First-principles data

the reaction HI* → H* + I* on Ru(0001) precovered with 2.9 tmm per nm², 1.02 nm² cell, tmm: trimethylenemethane by optB88-vdW//rev-vdW-DF2 (remark: the same calculation in rev-vdW-DF2 missed its lab check on clean surfaces' barriers; any barrier to entering the layer is left out) -> E_a,app (from the gas-phase reactant) 0.07 eV
(111) surface of BaF2, reaction Ba(CH3)* + F* + CH4(g) → Ba(CH3)2* + HF(g) at a top Ba atom (originally bonded to 7 F), 1.48 nm² cell by RPBE//r2SCAN+rVV10 (remark: not checked against measurements) -> reaction energy of ligand uptake 3.23 eV
InAlP2 [P-4m2], Ir on In's site by DD-RSH-CAM (remark: a charge may not be stable) -> highest stable charge state 2 e
subsurface interstitial F under the N-terminated ε-TaN(10-11) surface, the most weakly bound atom of an adsorbed layer of 9.5 F atoms/nm² (8 per cell), with the others left on the surface, most stable site 2.15 to 4.3 Å deep by BEEF-vdW on rescaled rev-vdW-DF2 geometries (remark: the same calculation in rev-vdW-DF2 missed its lab check on pure metals) -> energy relative to the F adatom 2.69 eV
SiHI2 adsorbed on Ru/Si-terminated CsCl-type RuSi(110) precovered with 7.2 Cl per nm², 0.97 nm² cell by rev-vdW-DF2 (remark: this method missed its lab check on clean surfaces; the layer rearranges into a higher form than its reference, and a lower one may exist) -> reaction energy to form it from the gases HI, SiH4 and H2 -2.03 eV, weakening of adsorption relative to the clean surface (positive if weaker) 1.47 eV
slab model of the monoclinic ZrO2 (-111) surface (P21/c, free-standing, 6 cation layers), with 2 H2O taken up on each face, doped with 2 La for Zr and 1 O vacancy per 44 Å² cell, dopants in the middle layers by r2SCAN+rVV10 (remark: not checked against measurements) -> layer-resolved mean bond-vector change on doping, cation layer 1 from either surface, face-averaged 0.07 angstrom, layer-resolved mean bond-vector change on doping, cation layer 2 from either surface, face-averaged 0.11 angstrom, layer-resolved mean bond-vector change on doping, cation layer 3 from either surface, face-averaged 0.44 angstrom
one adsorbed Si atom on the bare (110) surface of NiAl by r2SCAN+rVV10 (remark: not checked against measurements) -> adatom adsorption energy E_ads (gas-phase atom as zero, negative if bound) -4.559 eV
cyclo[CH(O)CHCH2CH2CHCH]* → cyclo[CH(O)CHCHCH2CHCH]* + H* on Ir(100) by rev-vdW-DF2 -> C–H distance in the transition state, breaking bond 1.27 angstrom, modulus of the imaginary harmonic frequency of the transition structure on a rigid slab 133 cm-1, Bader charge on the adsorbate in the transition state (net) -0.47 e, ZPE(TS) − ZPE(reactant state) -0.12 eV
Ga vacancy near the Si3N4 interface on both polar faces of Al0.25Ga0.75N, 3.2 Å into the Al0.25Ga0.75N from interface 1, the metal face, (0001), of Al0.25Ga0.75N against Si3N4, at a site bonded to 4 N by TASK (remark: one site in one model; one charge is only metastable; the defect moves or rebonds away from this site; the same calculation in HSE06 missed its lab check) -> defect transition level (+4/+3) above E_V of Al0.25Ga0.75N -0.23 eV
amorphous In-Ga oxide (In:Ga = 2:1), O atom (bonded to 4 In; 2.83 Å from the defect) at interstitial H (charge +1; as a hydroxyl; nearest metals In at 2.5 Å, In at 2.7 Å, Ga at 2.7 Å, In at 2.7 Å and In at 2.9 Å) by LAK on r2SCAN geometries (remark: such values missed their lab check; a learned potential made the glass) -> electric quadrupole coupling constant C_Q of the O-17 nucleus 3.87 MHz
SiO2 (amorphous, surface OH: 4.1 nm⁻²), band of the twist of CH2 bonded to C and N (mixed with the wag of CH2 bonded to C and N; one mode per cell) at the reacting site after the step (O)2Hf(NEtMe)2* + H2O → (O)2Hf(NEtMe)(OH)* + HNEtMe (earlier: Hf(NEtMe)4 binds at O-H and loses NEtMe as HNEtMe, then the grafted group loses NEtMe as HNEtMe to another O-H), 1.5 nm² cell by r2SCAN+rVV10 (remark: not checked against measurements; one small patch, and a learned potential made the glass; the product may have lower forms) -> out-of-plane IR intensity per cell 2.3 km/mol
GeTe [R3m], polar rhombohedral structure, in biaxial tension in (10-10), equal strains in the plane, free along its normal by r2SCAN (remark: past the first instability in r2SCAN) -> average in-plane true stress at 18% biaxial strain 3.80 GPa, average in-plane true stress at 20% biaxial strain 3.73 GPa, average in-plane true stress at 22% biaxial strain 3.65 GPa
amorphous-phase GeO2, one HF molecule, at one cell's bottleneck, in a ring of 9 Ge and 9 O atoms, centred 2.43 Å from the nearest atom of the undisturbed glass, closest contact H to O 1.75 Å, at the transition state by r2SCAN+rVV10 (remark: a learned potential made the glass) -> q_Bader(molecule) -0.04 e, molecular bond length 0.947 angstrom, largest single-atom displacement of the glass network 0.27 angstrom, strain energy of the glass network 0.19 eV
second intermediate in the aqueous cleavage of the Si-N bond of SiF2-NH in the ring SiF2NH(SiH2NH)3 (a cluster model of silicon nitride) by acid hydrolysis with H3O⁺, 3 further explicit waters, etchant at 1 mol/L, associative path; at this point: adduct by B3LYP-D4/C-PCM -> distance between the central Si and the leaving N 1.858 angstrom, length of the new Si-O bond 1.659 angstrom, ∠(new bond, bond to LG) 116 degrees
an intermediate of the gas-phase ligand exchange RhCl3 + Ga(CH3)3 → Rh(CH3)Cl2 + Ga(CH3)2Cl, singlet, with both the old and the new bonds by r2SCAN-D4//ωB97X-D3(BJ) (remark: not checked against measurements; a ground state's spin is unsure) -> enthalpy change from the free reactants at 298 K -140.4 kJ/mol
gas-phase dissociation La(SiMe3)Cl2 → La(SiMe3)Cl + Cl by ωB97M-V//ωB97X-D3(BJ) (remark: not checked against measurements) -> bond dissociation energy at 0 K 5.64 eV
AlN(0001), with three F for every four top Al atoms, surface Al atom (bonded to 3 N, and to N of the adsorbate; 1.8 Å below the adsorbate-free surface's top heavy atom) beside intact adsorbed NH3, coverage 1.00 per nm² by r2SCAN ΔSCF on r2SCAN+rVV10 geometries (remark: its lab check passed, but had no case like this; the slab has an unscreened polarization field; the slab's own field lowers the top's lines by roughly 0.55 eV against the substrate's; its calibration, in a metal, may not carry over; a bond of the surface opens) -> Al 2p3/2 binding energy (referenced to the vacuum level of the adsorbate-free surface, calibrated to one measured line) 80.07 eV
interstitial B at the Si-terminated CoSi2(111)/Ru(0001) coincidence interface, one solute atom per 0.86 nm², matched at 7:13 surface cells, rotated by 5.2°, Ru strained by 2% and 2% by PBEsol (remark: the same calculation in r2SCAN missed its lab check; an idealized interface, with no sites tried inside the Ru; it's nearly two separate defects in one place; on the faces it's nearly two separate defects; the conductor would break within itself first) -> Rice-Wang ΔW_sep per solute, solute retained on the cleaved CoSi2 surface (< 0 embrittling) 0.39 eV
interstitial B at the coincidence interface of Si-terminated CoSi2(111) with β-Si3N4(0001), one solute atom per 0.49 nm², matched at 4:1 surface cells, rotated by 0°, Si3N4 strained by -1.2% and -1.2% by r2SCAN (remark: not checked against measurements; an idealized interface, with no sites tried inside the Si3N4; it's nearly two separate defects in one place; depends on the coverage, as the cell is narrow; the fracture surfaces are metastable; holds only for this coverage, as the guest rebuilds the face; includes a transfer of charge that parted faces wouldn't have) -> free-surface segregation energy from its most stable form, which pushes one Co off its site into an interstice, in bulk CoSi2 (negative if bound) (solute on the Si3N4 fracture surface) -2.32 eV
orthorhombic TiSi2 [Cmcm, No. 63], point defect S_i, most stable site, S taken from S2 gas by PBEsol on rescaled r2SCAN geometries (remark: not checked against measurements) -> dissolution energy neglecting zero-point vibrations 3.77 eV, heat of solution with the ZPE correction calculated in r2SCAN 3.82 eV
bare Mo(110), surface Mo atom (bonded to 10 Mo, and to 2 C of the adsorbate; 0.1 Å above the adsorbate-free surface's top heavy atom; one of 2 alike) beside intact adsorbed (benzene)(1,3-cyclohexadiene)ruthenium, coverage 0.89 per nm² by RPBE ΔSCF on r2SCAN+rVV10 geometries (remark: its lab check passed, but had no case like this; partly dissociated, with a bond stretched by over 18%) -> Mo 3d5/2 BE (vs. E_F, one-point calibration to experiment) 227.67 eV, Mo 3d5/2 core-level shift with respect to the substrate line -0.23 eV
one additional C atom incorporated in an amorphous W2C matrix, in one cell, at the most stable site, with nearby atoms W 2.07, W 2.14, W 2.14, W 2.15, W 2.20, W 2.21 Å away, without zero-point energy by PBEsol on rescaled r2SCAN geometries (remark: not checked against measurements; a learned potential made the glass) -> ΔE_sol per atom at the most stable site, referenced to diamond 0.05 eV
wet-etch step in which aqueous H3O⁺ breaks the Si-Cl bond of Si(SiH3)3-Cl (a model cluster for silicon previously etched with a halogen) by acid hydrolysis, 1 further explicit water, etchant at 1 mol/L, direct path with no adduct by ωB97M-V/SMD//B3LYP-D4 (remark: this method missed its lab check; the change with temperature is unreliable; rough, as its top isn't a saddle; with so few waters the barrier may be far off) -> Δ‡G at 80 °C (greatest increase from the reactants or any preceding local minimum) 124.4 kJ/mol, common logarithm of the transition-state theory (TST) rate per bond per second in 1 molar etchant at 80 °C -5.5, Δ‡G at 160 °C (greatest increase from the reactants or any preceding local minimum) 136.6 kJ/mol, common logarithm of the transition-state theory (TST) rate per bond per second in 1 molar etchant at 160 °C -3.5
hexagonal Re [P6_3/mmc, No. 194], freestanding 0.46-nm-diameter nanowire oriented along the [0001] direction, 5 atoms per repeat by RPBE on rescaled r2SCAN geometries (remark: not checked against measurements; the relaxation wasn't fully converged) -> excess energy with respect to bulk at 0 K 2.720 eV/atom, excess energy per unit nominal surface area at 0 K 3.34 J m-2